unsupported (1̄01) nanosheet comprising 8 cationic layers of m-HfO₂ (P21/c), with 1 HF taken up on each face per 35 Å² cell; r2SCAN+rVV10 (remark: not checked against measurements); mean cation–anion bond length in cation layer 1 (numbered from the surface, average of the two faces): 2.075 Å; mean cation–anion bond length in cation layer 2 (numbered from the surface, average of the two faces): 2.125 Å; mean cation–anion bond length in cation layer 3 (numbered from the surface, average of the two faces): 2.126 Å; mean cation–anion bond length in cation layer 4 (numbered from the surface, average of the two faces): 2.125 Å
MoF₂ on I-precovered Mo(110) (6.2 I/nm²), 1.12 nm² cell; rev-vdW-DF2; shortest bond between an Mo atom of the adsorbate and an Mo atom of the surface: 2.57 Å; shortest F–Mo bond length between adsorbate and surface: 2.11 Å; maximum Mo–F bond distance in the adsorbate: 2.09 Å
clean Co(0001) single-crystal surface, ordered monolayer of the amine C18H39N (R-NH2 → RNH2*, R = octadecyl), 4.76 molecules per nm², 1 per cell; r2SCAN+rVV10 on rev-vdW-DF2 geometries (remark: not checked against measurements; uncertain by about 0.2 μB); adsorption-induced change in the spin magnetic moment of the ferromagnetic slab: 0.0 μB per molecule
free-standing rutile (P42/mnm) SnO₂(110) slab with 4 cation layers, 2×1 cell, with 2 × (O replaced by NH) on each face per 43 Å² cell; PBEsol on r2SCAN+rVV10 geometries (remark: not checked against measurements; sensitive to the arrangement of H); absolute value of the vacuum-level discontinuity across the film: 0.00 eV
TiSi₂ in Fddd, No. 70, nitrogen trapped by the titanium vacancy, N next to 2 Si, including the vacancy's formation, N taken from N2 gas, removed Ti referred to the pure element; RPBE on rescaled r2SCAN geometries (remark: not checked against measurements); solution energy without ZPE correction: 4.22 eV; dissolution energy with r2SCAN zero-point correction: 4.24 eV
4H-SiC, Si_C-C_Si complex, 4H polytype, charge 0, Cs symmetry, local vibrational mode: the 2nd highest of 4, mostly of atoms other than the defect's C and Si, in a phonon gap; r2SCAN (remark: its lab check passed, but had no case like this); harmonic vibrational frequency: 714 cm^-1; harmonic LVM frequency (defect carbon as ¹³C instead of ¹²C): 713 cm^-1
AlN(101̄0) surface with one NH₂ bonded to each topmost Al atom and one H to each topmost N atom, reaction N-AlEt2* + H → N-AlEt(CH2CH2)* + H2 (hydrogen abstraction by a radical; following N-H* + AlEt3 → N-AlEt2* + C2H6; the grafted Al is bonded to one N and one NH2 of the surface), 0.93 nm² cell; HSE06-D3(BJ)//r2SCAN+rVV10; theoretical band gap of the thin slab before the reaction step (surface states included): 4.92 eV; pre-reaction HOMO level of the slab relative to E_vac: -6.21 eV; lowest unoccupied eigenvalue of the slab prior to the step (E_vac = 0): -1.29 eV; theoretical thin-slab band gap including surface states at the transition state: 2.97 eV; theoretical E_gap (thin slab, incl. surface states, after reaction, any gas product removed): 3.06 eV; highest occupied level of the slab relative to the vacuum level after the reaction and removal of any gaseous product: -4.47 eV
the reaction Ru(C6H6)* + O* → Ru* + cyclo[CH(O)CHCHCHCHCH]* on Ru(10-11); r2SCAN+rVV10//rev-vdW-DF2 (remark: the same calculation in rev-vdW-DF2 missed its lab check; the saddle is only one stage's, and another may be higher; DFT didn't follow the whole path); E_act vs. separately adsorbed reactants: 2.43 eV
Si, S_Si, net spin 0 μB at charge +2 and 1 μB at charge +1; DD-r2SCAN (remark: such barriers missed their lab check, and real ones can be far lower); ΔEb for hole capture, q = +1 (classical, from potential energy curves along the configuration coordinate): 1.76 eV; activation barrier for capture of a hole at charge +1, Marcus model: 1.56 eV
hydrogenated amorphous silicon carbon nitride (SiCN:H) with 39 at.% H (model composition Si₃₆N₂₂C₂₈H₅₄), one Xe atom, at one cell's lowest site, centred 2.11 Å from the nearest atom of the undisturbed glass, closest contact Xe to H 2.76 Å; r2SCAN on r2SCAN+rVV10 geometries (remark: not checked against measurements; the glass is a bond-switching model); energy of solution from the gas phase (negative if energetically favourable): 0.60 eV
alpha-AlF3 in R-3c, interstitial Ni; DD-RSH-CAM (remark: a lower state may be missing; this method missed its lab check); lowest stable charge state: -2 e
F–H bond scission in adsorbed HF on Rh(111) with a F precoverage of 13.9 × 10^14 cm⁻², 1.01 nm² cell; harmonic transition-state theory on RPBE//rev-vdW-DF2; log₁₀ of the reaction probability per gas-surface collision at 300 °C, without blocking by the layer: -31.2